First-principles data

When the point defect Tiᵢ in beta-silicon nitride (charge +2, spin 1, about S6 symmetry, nucleus: Si with 4 N at 1.70 to 1.77 Å, 2.84 Å from the atom with the most spin, mean of 6 alike) is calculated with HSE06 hybrid DFT, the spin-up minus spin-down electron count in the atom's Voronoi cell is 0.012 electrons and the integrated d spin density inside the atomic PAW sphere is 0.003 electrons.

When the point defect Tiᵢ in 4H-silicon carbide (4H polytype, charge +3, spin 1/2, about Cs symmetry, nucleus: Ti with 6 C at 1.96 to 2.42 Å and 6 Si at 2.23 to 2.54 Å, part of the defect and with the most spin) is calculated with PBEsol on HSE06 geometries (remark: a mean over unlike nuclei or directions), the spin-up minus spin-down electron count in the atom's Voronoi cell is 0.528 electrons.

We ran r²SCAN on HSE06 geometries on a nearest-neighbor Sn_{Si}–Nᵢ pair in diamond cubic silicon (space group Fd3̄m, #227) (charge 0, spin 1/2, about Cs symmetry, nucleus: Si with 1 N at 1.76 Å, 3 Si at 2.32 to 2.65 Å and 1 Sn at 2.63 Å, 2.65 Å from the atom with the most spin) (remark: sensitive to the k-mesh) and found that its spin-up minus spin-down electron count in the atom's Voronoi cell is 0.036 electrons.

We ran r²SCAN on HSE06 geometries on a nearest-neighbor V_{Si}–Hᵢ pair in α-quartz silica (charge -2, spin 1/2, about C1 symmetry, nucleus: Si with 4 O at 1.58 to 1.64 Å, 3.71 Å from the atom with the most spin) and found that its spin-up minus spin-down electron count in the atom's Voronoi cell is 0.007 electrons.

We ran r²SCAN on HSE06 geometries on a nearest-neighbor C_{O}–F_{O} pair in baddeleyite-type hafnium oxide (charge 0, spin 1/2, on the O site with 4 Hf at a mean 2.20 Å and the O site with 3 Hf at a mean 2.08 Å, about C1 symmetry, nucleus: Hf with 5 O at 2.07 to 2.17 Å, 1 F at 2.21 Å and 1 C at 2.23 Å, 2.23 Å from the atom with the most spin) (remark: this charge is never the stable one) and found that its spin-up minus spin-down electron count in the atom's Voronoi cell is 0.063 electrons.

We ran r²SCAN on HSE06 geometries on a vacancy of Si in zinc-blende SiGe (space group F-43m) (an ordered alloy, charge -3, spin 1/2, about C2v symmetry, nucleus: Ge with 3 Si at 2.43 to 2.47 Å, with the most spin, mean of 2 alike) and found that its spin-up minus spin-down electron count in the atom's Voronoi cell is 0.187 electrons.

When the point defect Al_{Si} in sinoite (disilicon dinitride oxide) (charge +1, spin 1, about C1 symmetry, nucleus: Si with 1 O at 1.60 Å and 3 N at 1.70 to 1.77 Å, 1.77 Å from the atom with the most spin, mean of 2 alike) is calculated with PBEsol on HSE06 geometries, the spin-up minus spin-down electron count in the atom's Voronoi cell is -0.002 electrons.

We ran DD-PBE0 on HSE06 geometries on a nearest-neighbor V_{Ga}–Fᵢ pair in wurtzite gallium nitride (charge -1, spin 1/2, about C1 symmetry, nucleus: Ga with 4 N at 1.93 to 1.95 Å, 1.93 Å from the atom with the most spin) and found that its spin-up minus spin-down electron count in the atom's Voronoi cell is -0.002 electrons.

When a nearest-neighbor V_{C}–Hᵢ pair in diamond (carbon) (charge 0, spin 3/2, about C3v symmetry, nucleus: C with 4 C at 1.49 to 1.55 Å, 1.49 Å from the atom with the most spin, mean of 6 alike) is calculated with r²SCAN on HSE06 geometries (remark: a state with opposed spins is lower; not HSE06's ground state), the spin-up minus spin-down electron count in the atom's Voronoi cell is -0.002 electrons.